{"compound": "amorphous SiO2 with 4.1 F per nm²", "system": "etch step (*O)SiF3 + HCl(g) → *OH + SiClF3(g) (HCl breaking the last Si-O back bond; once the site has reacted with 2 HF), at the Si that starts bonded to F at 1.56, F at 1.57, F at 1.57 and O at 1.60 Å, whose 1.60 Å bond breaks, 1.45 nm² cell", "method": "RPBE//r2SCAN+rVV10", "remark": "not checked against measurements; one patch of a glass that a learned potential made; one site of one small amorphous model; the surface is metastable, as it has a lower form", "reactant adsorption energy (negative if bound) [eV]": 0.19, "reaction energy from separated reactants to separated products [eV]": -0.13, "ΔE (separated reactants → adsorbed products) [eV]": 0.26, "E_des of the gaseous product [eV]": -0.38}